a mean-field microkinetic model on RPBE//rev-vdW-DF2 (worse than guessing on published processes) predicts that a three-step thermal ALD process for MoSi₂ with a MoF₆ dose, a SiHCl₃ dose and a H₂ dose, in that order, on Mo/Si-terminated tetragonal MoSi₂(110) (doses: 10 Pa for 2 s then 100 Pa for 10 s then 100 Pa for 10 s, with 5 s purges) (remark: this model missed its lab check; some by-products' volatility is assumed; saturation is unsure, as dense layers rebuild the surface; self-limited growth) has a net Mo growth per cycle at 100 °C of 0.25 atoms/nm² and a net Si growth per cycle at 100 °C of 0.49 atoms/nm². a mean-field microkinetic model on rev-vdW-DF2 (worse than guessing on published processes) predicts that thermal ALD of Mo5Si3 on Si-terminated Mo5Si3(110) from Mo((CH3)3CN)2(N(CH3)2)2, then Si2Cl6, then H2 (doses: 10 Pa for 2 s then 100 Pa for 10 s then 100 Pa for 10 s, with 5 s purges) (remark: this model missed its lab check; growth from the precursor alone may be false; the model has no sink for the precursor's carbon, so any that stays limits growth; saturation is unsure, as dense layers rebuild the surface; no growth of Mo5Si3, with solid C favoured; that may be false, as this functional puts deposition too far uphill) has a net Mo growth per cycle at 100 °C of 0.00 atoms/nm², a net Si growth per cycle at 100 °C of 0.00 atoms/nm², a net Mo growth per cycle at 200 °C of 0.014 atoms/nm² and a net Si growth per cycle at 200 °C of 0.00 atoms/nm².